Calculated properties

CuGaCl4 (P-42c) by DD-r2SCANH with spin-orbit coupling → computed band gap 5.30 eV